Calculated properties

With r2SCAN, we obtain for Tm₃Cu₄Ge₄ in #71 an electron–phonon coupling constant times mean square phonon energy in r2SCAN of 47 meV² and an α²F-weighted log-average phonon energy from r2SCAN of 13.3 meV.

With Boltzmann equation in PET-OMat, on a structure that the potential relaxed and DFT didn't, we obtain for LaCrSbO6 in Cc (temperature: 300) (remark: without scattering by spins) a mean LTC at 300 K (phonon Boltzmann equation, machine-learned force field) of 3.19 W/(m·K), a phonon thermal conductivity in the direction of highest conductivity at 300 K from Boltzmann transport calculations with an ML potential of 3.34 W/(m·K), a lattice thermal conductivity along the least conductive direction at 300 K (BTE, machine-learned potential) of 2.95 W/(m·K), a max-to-min anisotropy ratio of the phonon thermal conductivity at 300 K from BTE calculations with a machine-learned force field of 1.13, an isotropic average of κl at 300 K in the absence of isotopic disorder (MLFF-based Boltzmann transport calculation) of 3.20 W/(m·K) and a lattice contribution to the a-axis thermal conductivity at 300 K (MLFF + BTE) of 3.32 W/(m·K).

With r2SCAN+rVV10, we obtain for the (010) surface of RaCaF4 in Cmc21 a valence band maximum below the vacuum level of 7.82 eV.

Calculations on Fe8Al2Si in C2/m with r2SCAN yield a highest magnetic moment on any atom of 2.68 μB, a magnetization of 1.74 T, an abs((N_↑ − N_↓)/(N_↑ + N_↓)) at EF of 37 % and a min(E_non-FM) − EFM of 42 meV per magnetic atom.

Calculations on Cu₂GeTe₃ in #44 (start: PBEsol) with G₀W₀@PBEsol yield an electron lifetime at 2 eV (G0W0 on PBEsol) of 9.4 fs, an electron inelastic mean free path at 2 eV (G0W0 on top of PBEsol) of 3.1 nm, a hole lifetime at 2 eV (G0W0 on PBEsol) of 5.0 fs, an inelastic mean free path λh for holes at 2 eV from one-shot GW with a PBEsol starting point of 0.9 nm and an electron inelastic mean free path at 5 eV (G0W0 on top of PBEsol) of 1.4 nm.

With r2SCAN+U with independent particles and r2SCAN+U's gap, at long wavelengths, we obtain for α-MnMoO₄ (gap: own, wavelength: 589, thickness: 30) a static refractive index in the independent-particle approximation of 2.15 and a long-wavelength birefringence in the independent-particle approximation of 0.037. Experimentally, MnMoO4 (C2/m) has a refractive index of 2.11 (mean index, strongly birefringent).

Calculations on MgCrVO₄ in #74 (temperature: 300, grain: 50, mass of: O, mass: 64.0) with Boltzmann equation in the hybrid HSE06, with O's mass set to 64 (remark: without scattering by spins) yield an average κL at 300 K (HSE06 BTE, one element's mass modified) of 17.85 W/(m·K), a largest eigenvalue of the κl tensor at 300 K (Peierls–Boltzmann equation, HSE06, mass of one species rescaled) of 19.10 W/(m·K), a HSE06 Boltzmann-transport lattice thermal conductivity κl along the poorest-conducting direction at 300 K after mass substitution on one element of 15.74 W/(m·K), a κL,max/κL,min at 300 K (HSE06 phonon BTE, mass of one element altered) of 1.21, an average isotopically pure lattice thermal conductivity at 300 K (BTE, HSE06, atomic mass of one element changed) of 17.93 W/(m·K) and an a-axis lattice thermal conductivity at 300 K (BTE, HSE06, atomic mass of one element modified) of 15.74 W/(m·K).

Calculations on tetragonal spinel CoMn₂O₄ with HSE06 yield a calculated bandgap of 1.74 eV.

With r2SCAN+U, we obtain for Ni₂SiO₄ in #227 a thermal-conductivity-weighted median phonon mean free path Λ50 at 300 K (Boltzmann transport, r2SCAN with Hubbard U) of 124.0 nm, a four-phonon contribution to the total scattering rate of heat-carrying phonons at 300 K (BTE, r2SCAN+U) of 3.0 % and an enhancement of lattice thermal conductivity by isotopic purification at 300 K (r2SCAN+U) of 2.66 %.

Calculations on Cu3Au-type Ni₃Sn with Meep, on r2SCAN yield a wire-grid polarizer extinction ratio at 193 nm of 19.2 dB and a pass-axis transmittance of the wire grid at 193 nm of 29 %.

Calculations on BaAg₈Al₄(101) surface in #139 with r2SCAN yield a surface energy per unit area of 0.87 J m⁻².

With HSE06, we obtain for Cu₂CdSiSe₃S in #31 a calculated minimum direct band gap of 1.82 eV, a calculated band gap with SOC of 1.79 eV, a calculated density of 5.09 g/cm^3 and a ΔE vs. competing phases of 2 meV atom⁻¹.

With r2SCAN, we obtain for Hf₂Ti₂C₃ in #12 a magnetic moment per atom of 0.00 Bohr magnetons per atom.

With r2SCAN, we obtain for Tl₂Pt₂O₇ pyrochlore(110) surface a WF of 4.82 eV.

Calculations on TaMo₂Be₂ in #127 with r2SCAN yield a modulus of rigidity of 158 GPa and a Young modulus of 384 GPa.

Calculations on spinel MgSc₂Se₄ with Meep, on r2SCAN with the gap of HSE06 yield a flat-lens zone efficiency at λ = 532 nm of 65.1 %.

Calculations on GaVO4 in Cmcm (temperature: 300, mass of: Ga, mass: 52.0) with Boltzmann equation in r2SCAN, with Ga's mass set to 52 yield a wave-like tunneling fraction of the lattice thermal conductivity at 300 K from the Boltzmann transport equation in r2SCAN with the mass of one element altered of 2.72 %, a Γ_4ph/Γ_total of heat-carrying phonons at 300 K (r2SCAN, BTE, mass of one element changed) of 3.5 %, a phonon MFP at 50% κL accumulation at 300 K from the r2SCAN BTE with the atomic mass of one element modified of 46.3 nm, a lattice thermal conductivity along the a axis at 300 K from the Boltzmann transport equation in r2SCAN with the atomic mass of one element changed of 16.55 W/(m·K), a r2SCAN lattice thermal conductivity κ_lat in the b direction at 300 K from the Boltzmann transport equation with one element's mass altered of 12.58 W/(m·K) and a c-axis lattice thermal conductivity at 300 K from the Boltzmann transport equation in r2SCAN with the atomic mass of one element altered of 11.76 W/(m·K).

Calculations on Cd4ZnTe5 in R3m with r2SCAN+rVV10 yield a compression modulus of 44 GPa.

Calculations on Ti₃N₂ in #167 with r2SCAN with the coupling to phonons yield an electronic heat capacity coefficient calculated with r2SCAN, after any correction for spin-orbit interaction of 6.08 mJ/(mol K²).

With r2SCAN, we obtain for MnFeAl(101̄2) surface in #194 a WF of 4.28 eV.

With r2SCAN, we obtain for A15 V₃Pt(321) surface a surface energy per unit area of 2.79 J m⁻².

With r2SCAN with the coupling to phonons, we obtain for Tc₂RuAl₂B₂ in #65 (spin-orbit: if heavy) an electronic heat capacity coefficient calculated with r2SCAN, after any correction for spin-orbit interaction of 5.58 mJ/(mol K²).

With r2SCANh, we obtain for BaB₂S₄ in #9 (remark: without LO-TO splitting) a highest-frequency Γ mode without LO–TO splitting of 918 1/cm.

With r2SCAN, we obtain for Nb₈Tc in #139 a calculated density of 8.85 g/cm^3, a ΔE vs. competing phases of 0 meV atom⁻¹, a crystal binding energy relative to isolated atoms of 6.49 eV per atom and a Fermi-level density of states of 1.15 per eV per atom.